Simulation summary

compound & space group & system & theory & remark & result \\
\hline
β-Si$_3$N$_4$(0001) with 6.0 NH$_2$/nm² and 6.0 NH/nm² & - & band of the C-C stretch of CH bonded to two C and Ru (the lower in wavenumber of 2 such; one mode per cell) at the reacting site after the step N-H* + RuCp2 → N-Ru(C5H5)* + CpH, cell area 1.5 nm² & HSE06-D3(BJ) & such values missed their lab check in r2SCAN+rVV10; the product may have lower forms & harmonic normal-mode frequency 1140 cm⁻¹ \\
amorphous In-Ga-Zn oxide (In:Ga:Zn = 2:1:3) & - & Zn atom (bonded to 4 O; 3.22 Å from the defect) at interstitial H (charge +1; as a hydroxyl; nearest metals Zn at 2.4 Å, Zn at 2.5 Å, Zn at 2.6 Å, Ga at 2.9 Å and Zn at 3.2 Å) & r²SCAN & such values missed their lab check; a learned potential made the glass; includes a lasting rearrangement of the glass & ⁶⁷Zn C_Q 19.4 MHz; electric field gradient asymmetry parameter 0.61 \\
amorphous HfO2 with 6.7 OH per nm² & - & surface O atom (bonded to 2 Hf; accepting an H bond from N; 1.3 Å below the adsorbate-free surface's top heavy atom) beside reacted Al(NMe2)3 (turned into C6H19AlN3 (with H from the slab, on Hf and O)), coverage 0.84 per nm² & HSE06 ΔSCF on r2SCAN+rVV10 geometries & its lab check passed, but had no case like this; one small patch, and a learned potential made the glass; other products may be lower & binding energy E$_b$ of the oxygen 1s level with respect to the vacuum level of the surface without adsorbates (calibrated to one measured line) 534.30 eV; E$_B$(O 1s) − E$_B$(substrate O 1s) -0.05 eV \\
As1 Ga1 & - & pair made of an oxygen dopant on an arsenic site and hydrogen at an interstitial site, charge 0, C3v symmetry, local vibrational mode: the highest of 4, mainly a stretch of Ga-H & RPBE at r2SCAN's lattice & the cell may be too small & harmonic wavenumber for a supercell of 64 lattice sites with single-k-point sampling 1992 cm⁻¹ \\
amorphous InZnO_x (In/Zn = 2/1) & - & In atom (neighbours O at 2.06, 2.07, 2.18 and 2.23 Å; H at 1.83 Å; nearest metal Zn at 3.22 Å; 1.83 Å from the defect) at an O vacancy holding one H (charge -1; as H on metal; the missing O was bonded to 3 In; nearest metals In at 1.8 Å, In at 2.0 Å, In at 3.0 Å, In at 3.5 Å and Zn at 3.5 Å) & r²SCAN & such values missed their lab check, which had only other elements; a learned potential made the glass; it may ionize in a larger cell; metals trap two of the electrons, and in HSE06 such forms are almost never as stable as charge +1; includes a lasting rearrangement of the glass & quadrupole coupling constant C_Q of ¹¹⁵In -170 MHz; electric field gradient asymmetry parameter 0.37 \\
Sn on W's site beside an adatom of H in free-standing monolayer 2H-WS2 & - & - & r2SCAN+rVV10 & the same atoms are lower as another defect; not checked against measurements & formation energy when neutral (from α-Sn, H2 gas and bcc W) 5.52 eV \\
Si(100)-(2×1) passivated with one Cl per dimer atom (two per dimer) & - & etch step (*O)2(*SiCl)SiCl + Cl(g) → (*O)(*SiCl)SiCl2 + *O• (Cl• breaking the Si-O back bond, from the Si side; O inserted in two of its back bonds), 1.18 nm² surface cell & RPBE//r2SCAN+rVV10 & r2SCAN+rVV10 missed its lab check on barriers; a lower path may exist; any barrier to the etchant's arrival is left out; its electronic state is in doubt; other bonds change too; semilocal DFT tends to lower or remove radicals' barriers; the saddle covers only a later part of the step; the saddle covers only part of the step & energy barrier for the back reaction 1.11 eV \\
Ga$_2$O$_3$ with an amorphous structure & - & H atom (neighbours Ga at 1.56 Å (which has 3 O); nearest O at 2.41 and 2.62 Å) at an O vacancy holding one H (charge 0; as H on metal; the missing O was bonded to 3 Ga; nearest metals Ga at 1.8 Å, Ga at 2.3 Å, Ga at 2.8 Å, Ga at 3.1 Å and Ga at 3.6 Å) & HSE06 on r2SCAN geometries & not checked against measurements; a learned potential made the glass; this form is never the stable one in HSE06 & isotropic hyperfine constant A$_{iso}$ of ¹H 3.3 MHz; smallest-magnitude principal value of the ¹H hyperfine tensor 2.4 MHz; principal ¹H hyperfine coupling constant of intermediate magnitude 2.5 MHz; principal value of A(¹H) with the largest magnitude 5.2 MHz \\
corundum (Al$_2$O$_3$) & - & pair made of a magnesium dopant on an aluminum site and a magnesium dopant on an aluminum site, charge -1, spin 1/2, about C1 symmetry, nucleus: Al with 6 O at 1.83 to 1.95 Å, 1.95 Å from the atom with the most spin & r2SCAN on HSE06 geometries & - & e²qQ/h of ²⁷Al 2.42 MHz; net spin within the atom's Voronoi cell -0.005 electrons \\
adsorbate-free Mo(110) & - & band of the in-plane vibration of H bonded to three Mo (mixed with the up-and-down vibration of H bonded to three Mo; 2 modes per cell) at the reacting site after the step OMe* → H2C=O* + H* (earlier: OMe is adsorbed alone), cell area 1.1 nm² & rev-vdW-DF2 & not checked against measurements; the product may have lower forms & integrated IR absorption intensity per cell, polarised along the surface normal 0.5 km/mol \\
HfCp(NMe2)3 adsorbed on fluorinated bixbyite In2O3(111), with 3.4 bridging F per nm² & - & molecularly adsorbed at 0.56 per nm² & r2SCAN+rVV10 & a bond of the surface opens & total Bader charge summed over the adsorbate atoms, net of nuclear charge 0.31 e; adsorption-induced vacuum level shift -1.05 eV \\
prereaction complex for gas-phase formation of Ti(CH$_3$O)Cl$_3$ and CH$_4$ from Ti(CH$_3$)Cl$_3$ and CH$_3$OH by protonolysis & - & spin singlet & PBE0-D3(BJ)//ωB97X-D3(BJ) & not checked against measurements & H(298 K) − ΣH(free reactants, 298 K) -40.8 kJ/mol \\
Ge(111) slab with every first-layer Ge singly terminated by H & - & C atom (in C6H18HfN3; bonded to 3 H and N; one of 6 alike) of the adsorbed product of the step Ge-H* + Hf(NMe2)4 → Ge-Hf(NMe2)3* + HNMe2, surface coverage 0.80 nm⁻² & r2SCAN ΔSCF on r2SCAN+rVV10 geometries & its lab check passed, but had no case like this; the product may have lower forms & binding energy E$_b$ of the carbon 1s level with respect to the vacuum level of the surface without adsorbates (calibrated to one measured line) 290.79 eV \\
C & Fd-3m & vanadium (V, which isn't a vacancy) on C's site, charge -1, spin 1, about Td symmetry, nucleus: C with 4 C at 1.53 to 1.55 Å, 4.38 Å from the atom with the most spin, mean of 12 alike & HSE06 & - & smallest-magnitude principal component of the carbon-13 HFC tensor 0.40 MHz; intermediate-magnitude principal value of the ¹³C hyperfine tensor 0.44 MHz; largest-magnitude principal component of the carbon-13 HFC tensor 1.08 MHz; part of the ¹³C hyperfine constant a$_{iso}$ due to core-electron spin polarization 0.01 MHz \\
amorphous InGaO_x (In/Ga = 2/1) & - & O atom (bonded to 2 In and 1 Ga; 3.54 Å from the defect) at an O vacancy (charge +2; the missing O was bonded to 1 In and 2 Ga; nearest metals Ga at 2.1 Å, In at 2.2 Å, Ga at 2.6 Å, Ga at 2.8 Å and In at 3.6 Å) & HSE06 on r2SCAN geometries & such values missed their lab check; a learned potential made the glass; includes a lasting rearrangement of the glass; the sign means little, as η is near 1 & C_Q(¹⁷O) 5.28 MHz \\
an extra Pt atom in amorphous Ru50Ta50 & - & relaxed from the largest voids, mean over sites & PBEsol on r2SCAN geometries & not checked against measurements; a learned potential made the glass & insertion energy relative to bulk Pt -0.49 eV; E$_{sol}$ at the TS of the minimum-barrier hop (vs. bulk Pt) 0.97 eV \\